Calculated properties

crystal & space group & theory & static refractive index n(0) & optical permittivity ε$_{opt}$ & index of refraction at 589 nm & V$_{d}$ & threshold energy for direct absorption of 1 per micrometer [eV] & theoretical energy difference ΔE (absorption onset minus band gap) [eV] \\
\hline
Hg$_{4}$Na$_{3}$CsF$_{12}$ & Im-3 & r2SCAN shifted to the HSE06 gap & 1.62 & 2.63 & 1.65 & 32 & 4.81 & 1.88 \\